Computed values

PBEsol run on tetragonal ZrCu (P4/nmm), constrained to the ZrAg lattice finished: ⟨dNN⟩ = 2.814 angstrom, average Cu-site bond length (14 nearest neighbors) = 3.067 angstrom
HSE06 run on rhombohedral Zn2ScAl3O8 (R-3m) finished: calculated direct band gap = 5.463 eV
PBEsol run on orthorhombic lithium metatitanate (Immm), sheared by +3.38% between the [001] and [100] axes (remark: without LO-TO splitting) finished: highest Γ-point phonon frequency = 621 cm⁻¹
PBE run on monoclinic ordered MnGa0.6Al0.4 (C2/m), in the ferromagnetic phase finished: electronic density of states near the Fermi level (within about 0.4 eV) = 0.547 states/eV per atom, degree of spin polarisation around EF = -34.70 %, maximum atom-resolved spin moment = 2.496 μ_B
HSE06@PBE run on MoSe2, sheet, on the lattice of MoS2 finished: calculated direct band gap = 2.589 eV
HSE06@PBE run on HfZrS3Se (P3m1), +3.6% biaxial strain in the (0001) plane, other dimensions held finished: calculated bandgap energy = 1.79 eV
PBE run on hexagonal HfMn6Sn6 (P6/mmm), treated as non-magnetic (remark: doubtful) finished: electronic density of states near the Fermi level (within about 0.4 eV) = 1.731 states/eV per atom
SevenNet-0+D3(BJ) (machine-learned potential) run on monoclinic GaAl2PAs2 (Cm), (001) plane strained biaxially by -0.75% finished: energy relative to the unstrained structure = 0.903 meV per atom, mean biaxial stress (tension positive) = -0.882 GPa
r2SCAN+D3(BJ) run on monoclinic titanium tetrabromide (C2/c), (001) plane strained biaxially by -1.2% finished: longest Ti–X distance (X = first-shell neighbor) = 2.718 angstrom, strain perpendicular to the (001) plane = 0.468 %
EAM (force field) run on monoclinic Ta2WMo2 (C2/m), (001) plane strained biaxially by +1.5% finished: energy relative to the unstrained structure = 9.448 meV per atom, mean biaxial stress (tension positive) = 6.035 GPa
PBEsol run on trigonal MgZn5O6 (P3m1), (0001) plane strained biaxially by +2% finished: strain perpendicular to the (0001) plane = -2.179 %
PET-OMat-S (machine-learned potential) run on Al2CS (P3m1), on the lattice of Ga2CS finished: stiffness matrix element C44 = 36.27 GPa, Voigt-Reuss-Hill Poisson ratio ν_VRH = 0.161, longitudinal sound velocity vl (polycrystalline) = 7.161 km s⁻¹, vt (polycrystal) = 4.550 km s⁻¹, elastic Debye temperature θD = 585.0 K
r²SCAN run on triclinic Ca4HfN4 (P-1), (100) plane strained biaxially by -2% finished: calculated direct band gap = 1.728 eV
r²SCAN run on hexagonal La2Tl (P63/mmc) finished: E_f = -0.41 eV per atom
LDA run on trigonal Bi2Se (P-3m1) (remark: doubtful) finished: electronic density of states near the Fermi level (within about 0.4 eV) = 0.444 states/eV per atom
r²SCAN run on monoclinic MgAl (P2/m), +1% uniaxial deformation along [001] finished: electronic density of states near the Fermi level (within about 0.2 eV) = 0.425 states/eV per atom